According to HSE06, orthorhombic PbLuCuSe$_3$ (space group Cmcm, orthorhombic) has a calculated least direct gap of 2.13 eV.
According to r²SCAN, tetragonal ReAlGe (space group P4/nmm, tetragonal) has a density of 11.04 g/cm³, an energy above competing phases of 44 meV/atom and a cohesive energy of 5.22 eV/atom.
According to r²SCAN, YMnPt (space group Pnma) has a density of 9.28 g/cm³, an energy above competing phases of -6 meV/atom, a cohesive energy of 5.25 eV/atom and a states at Fermi level of 0.77 per eV per atom.
At the GW (G0W0@r2SCAN) level, orthorhombic BaBiO$_2$I (space group Cmcm, orthorhombic) (start: r²SCAN) shows a calculated band gap of 4.46 eV.
According to r²SCAN, tetragonal Pt$_5$CuGa$_2$ (space group I4/mmm, tetragonal) has a net magnetic moment of 0.00 μB per atom.
According to HSE06, Ba2BiAt (space group R-3m) has a calculated least direct gap of 1.54 eV.
According to r2SCAN+U, monoclinic LiBe$_2$MoO$_4$ (space group P2/c, monoclinic) has a largest atomic moment of 1.33 μB, a magnetisation of 0.00 T and a lead of parallel spins over the best other order of -454 meV per magnetic atom.
According to HSE06, trigonal Ca$_4$Mn$_2$As$_2$Te$_3$ (space group P-3m1, trigonal) has a calculated band gap of 1.37 eV.